Calculated properties

When the reaction SiMe3(NMe2) → C5H14NSi* + H* (by C-H scission; SiMe3(NMe2) = (dimethylamino)trimethylsilane) on Mo (110), bare (lateral cell area: 1.12 nm²) is calculated with RPBE//r2SCAN+rVV10 (remark: r2SCAN+rVV10 missed its lab check on barriers), the activation barrier relative to the adsorbed state is 0.59 eV and the energy of the transition state with respect to the separated reactants is 1.13 eV.

When gaseous [AlMe2(NMe2)]2 is calculated with PBE0-D3(BJ), the Al-C internuclear separation (center-ligand) is 1.966 angstrom, the Al-N internuclear separation (center-ligand) is 1.973 angstrom, the q(Al) of the central atom, IAO is 1.10 e, the net atomic charge of the central aluminum atom by Bader partitioning is 2.38 e and the intramolecular distance between the two central atoms is 2.788 angstrom.

We ran DD-r2SCAN on nitrogen at the oxygen position adjacent to an interstitial hydrogen atom in zincite (OZn) (ground-state structure at each charge state q) (remark: not checked against measurements) and found that its charge-state +1 relaxation volume, Fermi level pinned to the valence band edge is 8.9 Å3, its relaxation volume at charge +1, Fermi level at the bottom of the conduction band is 11.4 Å3, its ∂E^f/∂ε_biax, (001) plane, tensile ε > 0, q = +1, E_F = VBM is -111 meV/%, its minimum ∂E_form/∂ε over orientations, uniaxial tension along [100] with lateral relaxation, charge state +1, Fermi level at E_v is -44 meV/% and its strain coefficient of the formation energy (tension positive) for uniaxial loading along [100] with free lateral relaxation, most positive over orientations, charge +1, Fermi level at E_V is -24 meV/%.

We ran r2SCAN on a Zn atom (with a share of the trapped electrons; neighbours O at 2.01, 2.01 and 2.01 Å; nearest metal In at 2.57 Å; 4.3 Å from the defect) at interstitial H (charge -1; as a hydroxyl; nearest metals Ga at 2.4 Å, In at 2.4 Å, Zn at 2.4 Å, In at 2.7 Å and Ga at 3.4 Å) in amorphous InGaZnO4 (cooled at 3 K/ps) (remark: not checked against measurements; a learned potential made the glass; metals trap two of the electrons, and in HSE06 such forms are almost never as stable as charge +1; includes a lasting rearrangement of the glass; without the cell's charged background, about 0.2 eV higher per unit of positive charge; with the core hole its sign may differ) and found that its Zn 1s binding energy shift in the initial-state approximation, relative to the Zn mean in the pristine film is 0.73 eV and its Zn 1s binding energy shift without final-state effects, relative to the same atom in the absence of the defect is 0.51 eV.

When gaseous MoOF4 is calculated with PBE0-D3(BJ), the dipole moment is 0.14 D, the HOMO energy level is -11.95 eV, the theoretical HOMO/LUMO gap, ΔE_H-L is 6.98 eV, the vibrational zero-point energy is 34.2 kJ mol⁻¹, the standard molar entropy at 298 K is 335 J/(mol K) and the harmonic frequency of the mode with the highest IR intensity is 730 cm^-1.

When the etch reaction ZnF2(s) + 2 Hacac(g) → Zn(acac)2(g) + 2 HF(g) of ZnF2(s) in P42/mnm is calculated with HSE06-D3(BJ)//r2SCAN+rVV10 (remark: only r2SCAN+rVV10 has a lab check's verdict), the overall reaction energy, normalized per atom removed is 1.48 eV.

When fluorine at the oxygen position adjacent to nitrogen at the oxygen position in bixbyite In2O3 in Ia-3 (ground-state structure at each charge state q) is calculated with HSE06 (remark: the supercell may bias an open shell's anisotropy; its two charges lie on unlike sites or axes; a charge isn't stable at this strain; not checked against measurements), the charge transition level ε(+1/0) relative to the VBM at -2% biaxial strain in the (001) plane, most favorable defect orientation is 1.347 eV, the charge transition level ε(+1/0) relative to the VBM at +2% biaxial strain in the (001) plane, most favorable defect orientation is 1.369 eV and the Fermi level above E_V at which the stable charge state changes between +1 and 0, for the lowest-energy defect orientation at -1% strain under uniaxial stress along [110] is 1.358 eV.

When the band of the antisymmetric C-H stretch of CH3 bonded to N (mixed with the symmetric C-H stretch of CH3 bonded to C; the lower in wavenumber of 2 such; 2 modes per cell) at the reacting site after the step Hf(NEtMe)4 → Hf(NEtMe)3* + NEtMe* on bare (0001)-oriented β-Si3N4 surface (lateral cell size 1.5 nm²) is calculated with PBEsol (remark: the product may have lower forms), the average length of the bonds undergoing the stretching vibration is 1.109 angstrom.

We ran PBEsol (partly with r2SCAN force constants) + T-matrix and Boltzmann transport on Sb on In's site in wurtzite InN in P63mc (charge +2, no free-carrier scattering, 1e20 defects/cm³) (remark: the same calculation in r2SCAN missed its lab check on dopants that give free carriers; the defect's scattering is probably a little low; the host's gap nearly or wholly closes in this functional) and found that its defect contribution to the mean phonon scattering rate at 0.5 THz is 0.0071 ns⁻¹, its defect contribution to the mean phonon scattering rate at 1 THz is 0.12 ns⁻¹, its defect contribution to the mean phonon scattering rate at 1.5 THz is 0.64 ns⁻¹, its defect contribution to the mean phonon scattering rate at 2 THz is 2.5 ns⁻¹, its defect contribution to the mean phonon scattering rate at 3 THz is 17 ns⁻¹ and its defect contribution to the mean phonon scattering rate at 4 THz is 22 ns⁻¹.

When the reaction Mo(N(CH3)2)4(NH2)* → Mo(N(CH3)2)4(NH)* + H* on Mo/N-terminated β-Mo2N(001) is calculated with harmonic transition-state theory on RPBE//rev-vdW-DF2, the log10(k_f/s⁻¹) at 200 °C is 1.1, the log10(k_f/s⁻¹) at 300 °C is 3.2, the log10(k_f/s⁻¹) at 400 °C is 4.6 and the base-10 logarithm of the per-site reverse rate constant in s⁻¹ at 300 °C and unit coverages is -1.5.

We ran transition-state theory on rev-vdW-DF2//r2SCAN+rVV10 on the reaction O-H* + Hf(NEtMe)4 → O-Hf(NEtMe)3* + HNEtMe (Hf(NEtMe)4 = tetrakis(ethylmethylamido)hafnium) at a full inhibitor layer of (dimethylamino)trimethylsilane (bound by SiMe3(NMe2) + H* → SiC3H9* + C2H7N; 2.5 per nm²) on a-HfO2 with a surface OH coverage of 6.7 per nm² (10 Pa gas pressure, 1.19 nm² cell) (remark: not checked against measurements; a surface atom is drawn up, over an unknown barrier; from a constrained structure, not a true saddle; one patch of a glass that a learned potential made; the top may be a constrained point on the way into the layer; with estimated vibrations) and found that its Arrhenius activation energy for reaction from the adsorbed state (250 °C) is 1.52 eV, its common logarithm of the forward reaction rate coefficient (per second, from the adsorbed state) at 250 °C is -5.2, its log10(k_rev/s⁻¹) at 250 °C is 3.8 and its log10 of the reactive sticking probability at 250 °C is -19.0.

When interstitial As in diamond cubic Si in Fd-3m (charge 0, spin 1/2, about Cs symmetry, nucleus: Si with 4 Si at 2.32 to 2.36 Å, 4.72 Å from the atom with the most spin, mean of 2 alike) is calculated with DD-PBE0 on HSE06 geometries, the atomic spin population (Voronoi partitioning) is 0.036 electrons.

We ran transition-state theory on optB88-vdW//r2SCAN+rVV10 on the reaction [C6H5O]* + MoCl5 → Cl* + [C6H5O]MoCl4 at a full inhibitor layer of phenol (bound by phenol + OH* → C6H5O* + H2O; 3.6 per nm²), less one molecule per cell, on amorphous Al2O3 with 7.2 OH per nm² (1.11 nm² cell, gas at 10 Pa) (remark: not checked against measurements; from a constrained structure, not a true saddle; one patch of a glass that a learned potential made; the products lie above the transition state; the separated products may be too high; the slab has a lower form; with estimated vibrations) and found that its log10 of the site-normalised net rate (s⁻¹) at 250 °C, parallel reactions not considered is 2.3, its log10 of the site-normalised net rate (s⁻¹) at 400 °C, parallel reactions not considered is 2.9 and its log10 of the site-normalised net rate (s⁻¹) at 550 °C, parallel reactions not considered is 2.5.

When the EI fragmentation of gaseous Cu(PF3) to Cu⁺ (Cu(PF3) + e⁻ → Cu⁺ + PF3 + 2e⁻) is calculated with CCSD(T)//ωB97X-D3(BJ) (remark: not checked against measurements), the thermochemical threshold at 0 K is 8.10 eV.

When an isolated Ca atom dissolved interstitially in a-C:H (H atomic fraction 36%) (average of the lowest-energy sites of the cells) is calculated with HSE06 on r2SCAN geometries (remark: not checked against measurements; the glass is a bond-switching model; charge or spin leaves the guest in some cells), the double donor level (2+/1+) above E_v is 0.43 eV.

When the Σ19 (532)[-111] symmetric tilt grain boundary in fcc Ir is calculated with RPBE (remark: the same calculation in r2SCAN missed its lab check), the interfacial energy of the grain boundary is 1.440 J m⁻².

When the gas-phase dissociative electron attachment e⁻ + InMe2(OiPr) → InMe(OiPr) + CH3⁻ is calculated with B2GP-PLYP-D3(BJ)//ωB97X-D3(BJ) (remark: not checked against measurements), the thermochemical threshold at 0 K is 2.60 eV.

When the gas-phase reaction BEtCl2 → BEtCl + Cl is calculated with ωB97M-V//PBE0-D3(BJ) (remark: not checked against measurements), the bond dissociation enthalpy (BDE) at 298 K is 517.5 kJ mol⁻¹, the ΔG_r at 298 K and 1 bar is 475 kJ mol⁻¹, the ΔG_r at 500 K and 1 bar is 447 kJ mol⁻¹ and the ΔG_r at 700 K and 1 bar is 418 kJ mol⁻¹.

We ran HSE06 on a gallium-on-arsenic antisite in zinc-blende AsGa in F-43m (charge -1, spin 1/2, about C3v symmetry, nucleus: Ga with 1 Ga at 2.39 Å and 3 As at 2.46 to 2.50 Å, 2.39 Å from the atom with the most spin, mean of 3 alike) (remark: rough, as it's sensitive to the k-mesh; the isotropic part lacks core polarization) and found that its isotropic hyperfine parameter a(⁶⁹Ga) is 23.1 MHz and its ⁶⁹Ga anisotropic hyperfine parameter b (A∥ = a + 2b) is 6.60 MHz.

We ran transition-state theory on r2SCAN-D4//PBE0-D3(BJ) on the gas-phase reaction SiH4 + NH3 → SiH3(NH2) + H2 (remark: not checked against measurements; the barrier from the reactants' complex may be much higher) and found that its base-10 logarithm of the per-molecule reaction rate in s⁻¹ at 200 °C and p(co-reactant) = 100 Pa is -13.8, its base-10 logarithm of the per-molecule reaction rate in s⁻¹ at 300 °C and p(co-reactant) = 100 Pa is -10.7 and its base-10 logarithm of the per-molecule reaction rate in s⁻¹ at 400 °C and p(co-reactant) = 100 Pa is -8.5.

We ran r2SCAN+rVV10 on the reaction SiH2Cl* → SiH2* + Cl* (further dissociation; following SiH2Cl2 → SiH2Cl* + Cl*; the grafted Si is bonded to three Cu of the surface) on bare Cu(111) (0.88 nm² cell) and found that its ΔZPE‡ is -0.03 eV and its ZPE correction to the reaction energy is -0.03 eV.

When the reaction Hf(NMe2)4 → C8H23HfN4* + H* (by C-H scission; Hf(NMe2)4 = tetrakis(dimethylamido)hafnium) at a full inhibitor layer of bis(dimethylamino)dimethylsilane (bound by SiMe2(NMe2)2 → SiC6H17N2* + ½ H2; 0.7 per nm²) on Co (0001), bare (lateral cell area: 1.47 nm²) is calculated with optB88-vdW//r2SCAN+rVV10 (remark: not checked against measurements), the energy of the transition state with respect to the separated reactants is -0.42 eV, the activation barrier relative to the adsorbed state is 1.50 eV and the reaction energy with the products still adsorbed, referenced to the separated reactants is -1.75 eV.

We ran r2SCAN ΔSCF on an O atom (neighbours Ga at 1.83 Å (which has 4 O), Ga at 1.92 Å (4 O), Ga at 2.15 Å (5 O)) in amorphous indium gallium zinc oxide with an atomic ratio of In:Ga:Zn = 1:4:1 (melt-quench model no. 2, without defects) (remark: not checked against measurements; a learned potential made the glass) and found that its XPS chemical shift ΔE_b of the O 1s level relative to its mean in the defect-free film is 0.12 eV.

We ran r2SCAN+rVV10 on the reaction HfCp(NMe2)3 → Hf(C5H5)(NMe2)2* + NMe2* (opening one of the surface's Si-O bonds; HfCp(NMe2)3 = (cyclopentadienyl)tris(dimethylamido)hafnium) on amorphous SiO2 with a surface F density of 4.1 nm⁻² (lateral cell area: 1.45 nm²) (remark: one patch of a glass that a learned potential made; the slab has a lower form) and found that its Hf–O separation at the saddle point for the bond that forms is 2.17 angstrom, its N–Si separation at the saddle point for the bond that forms is 1.78 angstrom, its d_TS(Hf–N) of the bond cleaved in the reaction is 2.57 angstrom, its d_TS(O–Si) of the bond cleaved in the reaction is 2.24 angstrom and its TS imaginary frequency (lower bound) is 67 cm^-1.

We ran CCSD(T)//ωB97X-D3(BJ) on the gas-phase electron-impact dissociative ionization IrBr2 + e⁻ → Br⁺ + IrBr + 2e⁻ (remark: not checked against measurements; includes a large, rough spin-orbit shift) and found that its thermochemical threshold at 0 K is 15.09 eV.

We ran rev-vdW-DF2 on H2 on the (0001) surface of ruthenium precovered with 2.0 CH2CHCHCH2 species per nm² (simulation cell of 1.02 nm² in the surface plane) (remark: an adsorbed state may be short-lived) and found that its net QTAIM charge on the adsorbate is -0.10 e, its work function change upon adsorption, ΔΦ is -0.10 eV and its highest unscaled harmonic adsorbate frequency ω_max is 2057 cm^-1.

We ran scalar-relativistic r2SCAN on the F + Ni system (two neutral atoms in free space) (lowest-lying electronic state obtained) and found that its HOMO level at 1.5 Å separation is -5.17 eV.

When tin at the titanium position in anatase O2Ti (charge 0, atom: Ti with 6 O at 1.90 to 2.01 Å, 3.8 Å from the defect) is calculated with HSE06 ΔSCF on r2SCAN geometries (remark: such values missed their lab check, which had only other elements), the Ti 2p XPS chemical shift relative to the defect-free host is -0.04 eV.

We ran RPBE on r2SCAN+rVV10 geometries on a short-circuited thin-film capacitor of (001)-oriented P4mm BaTiO3 contacted by the RuO2 planes of two SrRuO3(001) electrodes (abrupt interfaces, cubic perovskite SrRuO3 strained to match a single-domain, BaO-terminated film of 17 cation planes, biaxial film strain -2%) (remark: not checked against measurements; sensitive to spin; carriers spilled into the film in r2SCAN+rVV10, so barriers and fields reflect a pinned band edge, not the interface) and found that its internal electric field along the film normal (positive along the polarization) is -3.7 MV/cm.

When a C atom (bonded to O) of gaseous carbon monoxide (CO) (gas phase, single molecule) is calculated with RPBE ΔSCF on r2SCAN+rVV10 geometries, the C 1s core ionization energy (vacuum-level reference, calibrated using one measured peak) is 296.11 eV and the carbon 1s core-electron binding energy shift (ΔCEBE) from C bonded to 4 H in gaseous CH4 is 5.27 eV.

We ran PBEsol on wurtzite GaN with Ca on 8.33% of the cation sites and Sn on 8.33% of the cation sites (stress-free, one quasi-random Ga40Ca4Sn4N48 cell) (remark: not checked against measurements) and found that its static relative permittivity ε_r normal to c at constant strain is 11.00 and its ε_∥(0) for E ∥ c at fixed strain is 12.65.

We ran LAK with a full core hole on r2SCAN geometries on the O atom (of those within 4 Å) whose 1s level changes most at an O vacancy (charge 0) in amorphous indium gallium zinc oxide with an atomic ratio of In:Ga:Zn = 3:1:1 (remark: such values missed their lab check; a learned potential made the glass; some sites may ionize in a larger cell; some sites include a lasting rearrangement of the glass) and found that its O K-edge XAS leading-edge position at a cross section of 0.25 Mb, averaged across 16 absorbing sites, with 1 eV broadening and energies calibrated to the measured ZnO peak is 531.69 eV, its minimum O K-edge absorption onset over 16 sites (cross-section threshold 0.25 Mb, 1 eV broadening, calibrated to the measured ZnO peak) is 530.08 eV, its highest O K-edge XAS onset energy among 16 sites (at a cross section of 0.25 Mb, broadened by 1 eV, aligned to the experimental ZnO peak) is 532.51 eV, its SD (1σ) of the O K-edge XANES onset energy over 16 sites is 0.62 eV, its mean O K-edge NEXAFS onset of the 3 sites having 3 In as bonded neighbours (threshold of 0.25 Mb, spectra broadened by 1 eV and calibrated to the experimental peak of ZnO) is 530.69 eV and its mean E_onset at the O K edge (3 sites bonded to 3 In + 1 Ga, threshold 0.25 Mb, broadening 1 eV, calibrated to expt. ZnO peak) is 531.76 eV.